| formula | symmetry | system | method | computed band gap energy E_g of the photodiode material [eV] |
|---|---|---|---|---|
| LaCa3H9 | P-3m1 | wavelength: 450, thickness: 1000, diameter: 30, bias: 2, gap: HSE06, bands: semilocal | HSE06, with r²SCAN's spin-orbit correction | 1.60 |